{"formula": "TiTa2NbC4", "sg": "I-4m2", "xc": "HSE12s", "density of states within about 0.2 eV of the Fermi level [states/eV per atom]": 0.272}
{"formula": "RuZn2Si", "sg": "P63/mmc", "case": "(10-10) surface, 6.9 Å film", "xc": "BEEF-vdW", "remark": "doubtful", "density of states within about 0.2 eV of the Fermi level [states/eV per atom]": 0.465}
{"formula": "Mg2Pd2In3", "sg": "C2/m", "case": "(110) surface, 7.8 Å film", "xc": "r2SCAN+SOC", "density of states within about 0.2 eV of the Fermi level [states/eV per atom]": 0.391}
{"formula": "ScPd2Cu", "sg": "I4/mmm", "case": "(100) surface, 4.0 Å film", "xc": "LDA", "density of states within about 0.2 eV of the Fermi level [states/eV per atom]": 0.631}
{"formula": "Y2Pt6Al", "sg": "C2/m", "case": "(001) surface, 18.0 Å film", "xc": "r2SCAN+SOC", "density of states within about 0.2 eV of the Fermi level [states/eV per atom]": 0.439}
{"formula": "ZnRhF6", "sg": "R-3", "case": "(10-10) surface, 5.8 Å film", "xc": "PBEsol", "density of states within about 0.2 eV of the Fermi level [states/eV per atom]": 0.627, "spin polarisation near the Fermi level [%]": -97.52, "largest spin moment on one atom [μB]": 0.555}
{"formula": "SrAg3Ga2(110)", "sg": "C2/m", "case": "8.2 Å film", "xc": "HSEsol", "density of states within about 0.2 eV of the Fermi level [states/eV per atom]": 0.452}
{"formula": "TaMn2Si", "sg": "Fm-3m", "case": "(110) surface, 8.2 Å film", "xc": "PBEsol", "density of states within about 0.2 eV of the Fermi level [states/eV per atom]": 0.725, "spin polarisation near the Fermi level [%]": -24.37, "largest spin moment on one atom [μB]": 1.774}